Calculated properties

reaction MoO2(acac)2(g) + 1/2 CH3OH(g) → Mo(s) + 4 CH3CHO(g) + 5/2 CO(g), acac: acetylacetonate | CCSD(T) with measured sublimation enthalpies | ΔHr at 298 K: 3.79 eV
reaction Ru(cod)(CO)3(g) + 11 O2(g) → Ru(s) + 8 CO2(g) + 3 CO(g) + 6 H2O(g), cod: 1,5-cyclooctadiene | ωB97M(2) with measured sublimation enthalpies (remark: the same calculation in ωB97M-V missed its lab check) | ΔHr at 298 K: -45.85 eV